First-principles data

With PBEsol ΔSCF on r2SCAN+rVV10 geometries, we obtain for a C atom (in C12H11Mo; bonded to H, 2 C and Mo, and to Mo of the surface; C-C 1.43 to 1.45 Å, C-Mo 2.22 Å, C-surface Mo 2.35 Å) of reacted Mo(C6H6)2 (split into C12H11Mo (on Mo) and H (on Mo)) on clean (110) surface of molybdenum (θ = 0.89 nm⁻²) (remark: not checked against measurements; other products may be lower) a core-level C 1s binding-energy shift (relative to C bonded to H, 2 C and Mo in gaseous Mo(C6H6)2, after adding the adsorbate-free surface's work function) of -0.55 eV. Calculations on the reaction cyclo[CH2CH2CH2CHCHCH]* → chd* + H* on Cu(111) (chd: 1,3-cyclohexadiene) with r2SCAN+rVV10//rev-vdW-DF2 (remark: not checked against measurements) yield a reaction energy at infinite separation of the adsorbed species of 0.28 eV. Calculations on an O atom (neighbours In at 2.07 Å (which has 5 O), In at 2.09 Å (4 O), In at 2.20 Å (6 O); 2.55 Å from the defect) at an O vacancy holding one H (charge +1; as H on metal; the missing O was bonded to 3 In; nearest metals In at 2.1 Å, In at 2.2 Å, In at 2.4 Å, In at 3.1 Å and In at 3.2 Å) in amorphous InGaZnO_x (In/Ga/Zn molar ratio 4/2/3) with r2SCAN ΔSCF (remark: not checked against measurements; a learned potential made the glass; without the cell's charged background, about 0.2 eV higher per unit of positive charge) yield an O 1s core-level shift (CLS) from the mean O binding energy in the pristine film of -0.14 eV. With r²SCAN, we obtain for nitrogen incorporated in place of oxygen in a low-density amorphous InGaZnO4 network (mass density 5.53 g/cm³) (originally four-coordinate O site, 2.07 Å to Zn, 2.09 Å to In, 2.15 Å to In, 2.17 Å to Zn) (remark: a learned potential made the glass; not checked against measurements, and a related check on crystals missed; a single hole may be bound too weakly; one site in one model) an effective electron correlation energy (U) of 0.96 eV. With ωB97M-V//ωB97X-D3(BJ), we obtain for F⁺ fragment ion production via e⁻ + NiOF → NiO + F⁺ + 2e⁻ in the gas phase (remark: not checked against measurements; the double hybrid and the other functionals disagree) a thermochemical threshold at 0 K of 21.94 eV. With ωB97X-D3(BJ), we obtain for the gas-phase reaction HN(CH3)2 + SiH(OSiH3)3 → H2 + Si(OSiH3)3(N(CH3)2) (second reactant: a molecular model of a hydride; surface modeled: silica) a ΔS‡ (298 K, 1 bar, singlet path, vs. separated reactants) of -197.5 J/(mol K) and a ΔE_ZPE (singlet TS minus separated reactants) of -5.5 kJ mol⁻¹. With RPBE//rev-vdW-DF2, we obtain for adsorbed CO on the Co/Si-terminated (100) surface of CoSi (supercell area of 1.17 nm²) (remark: not checked against measurements) a mean adsorption energy per adsorbate at 11.9 per nm² (negative values mean binding) of -0.51 eV. Calculations on the reaction ZrI4* + H* → ZrI3* + HI* on Si-terminated ZrSi2(021) (axes c < a < b) with RPBE//rev-vdW-DF2 (remark: the saddle is mainly another motion than the bond's breaking) yield an Ea relative to separately adsorbed reactants of 1.76 eV. With r2SCAN+rVV10, we obtain for SiH3(NiPr2) adsorbed on a free sheet of graphene (coverage 0.77 per nm², intact) (remark: not checked against measurements) an E_slab+ads − E_slab − E_ads,free of -0.54 eV. Calculations on the elementary step Ru(CH3CH)* + * → Ru* + CH3CH* on Ru(10-15) with r2SCAN+rVV10//rev-vdW-DF2 (remark: the same calculation in rev-vdW-DF2 missed its lab check) yield an Ea from the adsorbed reactant of 0.79 eV. Calculations on the reaction P=O + H2O → P(OH)-OH of one molecule with one P=O bond in phosphosilicate glass with one P to eight Si (modelled as Si32P4O74) (at one 1.45 Å bond picked as typical, with the attacked P bonded to O at 1.45, O at 1.55, O at 1.55 and O at 1.59 Å, and the double bond's O to 1 P) with rev-vdW-DF2 on r2SCAN+rVV10 geometries (remark: barely checked against measurements; the glass is a bond-switching model; probably about 0.2 eV too low, to judge by coupled cluster on molecules) yield a saddle-point energy (isolated molecule + pristine glass taken as zero) of 1.00 eV and a barrier height from the molecule's lowest-energy configuration adjacent to the bond of 1.47 eV. Calculations on the gas-phase reaction RuCp(dmpd) → Ru(dmpd) + Cp (dmpd: 2,4-dimethylpentadienyl) with a collision-limit estimate on ωB97M(2)//PBE0-D3(BJ) (remark: not checked against measurements; far from the other functionals) yield a log10 of the upper limit to the high-pressure-limit rate constant (s⁻¹) at 200 °C of -42.1, a log10 of the upper limit to the high-pressure-limit rate constant (s⁻¹) at 300 °C of -31.0 and a log10 of the upper limit to the high-pressure-limit rate constant (s⁻¹) at 400 °C of -23.2.